First-principles data

Task: estimate the DFT-LDA result for Co3NiSi4 (space group R3).
Answer: average volume per atom 10.5 Å³/atom

Q: What does r²SCAN+rVV10 give for the (100) PdPtSi2Ti2 surface (space group Pmn21) (7.6 Å thick)?
A: The calculated E_gap is 0.00 eV.

Task: estimate the DFT (PBE) result for the (0001) BiRb3 surface (space group P63/mmc) (5.8 Å thick).
Answer: calculated E_gap 0.16 eV

Task: estimate the DFT (PBEsol) result for the (110) HfW surface (space group Pm-3m) (9.3 Å thick).
Answer: vacuum work function 4.51 eV

Task: estimate the HSE06@PBE result for epsilon-bismuth trioxide.
Answer: calculated direct gap E_g,dir 3.312 eV
In experiments on Bi2O3 (β, tetragonal, P-421c), the band gap is 2.58 eV.

Q: What does DFT (PBEsol) give for the (10-10) cinnabar cadmium(II) telluride surface (space group P3121) (9.1 Å thick)?
A: The calculated E_gap is 0.60 eV.
When bulk CdTe (zincblende, F-43m) is measured, the band gap is 1.56 eV (300 K).

Q: What does DFT (r2SCAN) give for a thin film exposing the (001) face of Ti2Zn (ca. 11 Å thick, outermost titanium exchanged for hafnium)?
A: The calculated E_gap is 0.00 eV.

Q: What does PBE+D3 give for the (11-20) AlBP2 surface (space group R3m) (8.8 Å thick)?
A: The E_vac − E_CBM is 4.63 eV.

Task: estimate the DFT-LDA result for the (100) ordered Ge0.8Si0.2 surface (space group C2/m) (H-passivated thin film, t = 17.1 Å) (remark: doubtful: the cell's symmetry or starting geometry may have kept it from a lower structure).
Answer: E_vac − E_CBM 3.86 eV

Q: What does DFT (PBEsol) give for C3GeSi12 (space group Pm)?
A: The heat of formation is 0.25 eV atom⁻¹.

Task: estimate the PET-MAD-S 1.6+D3(BJ) (machine-learned potential) result for the (001) rock salt silver(I) chloride surface (space group Fm-3m) (11.2 Å thick).
Answer: γ_surf 0.35 J m⁻²

Q: What does HSE06@PBE give for the (100) surface of Ag2Se (space group Cmcm) (9.2 Å film)?
A: The calculated E_gap is 2.12 eV.
As measured, bulk Ag2Se (β, orthorhombic, P212121) has a band gap of 0.15 eV (bulk).

Task: estimate the DFT (r2SCAN) result for a neutral Ta vacancy (site 1 of 2) in YScTa2O8 (space group P2) (24-atom cell).
Answer: calculated widest band gap in the vicinity of the Fermi level 2.444 eV and calculated HOMO-LUMO energy gap ΔE_HL 0.066 eV

Task: estimate the DFT (PBE) result for a neutral C-site vacancy (next to 3 Si and 1 Ti) in C2SiTi (space group P3m1) (periodic cell with 36 atoms) (remark: doubtful: the moment doesn't fit the electron count, so bands are partly filled on this k-mesh).
Answer: net spin magnetic moment per cell 1.555 μB and highest spin moment of any atom 0.509 μB

Q: What does DFT (PBEsol) give for the (100) ordered PdSn0.5Ge0.5 surface (space group Pmn21) (3.6 Å thick) (remark: doubtful)?
A: The DOS near E_F (about ±0.2 eV) is 0.755 states/eV per atom.

Task: estimate the hybrid DFT (HSE06) result for the (11-20) alpha-lithium metaaluminate surface (space group R-3m) (12.7 Å thick).
Answer: calculated direct gap E_g,dir 5.096 eV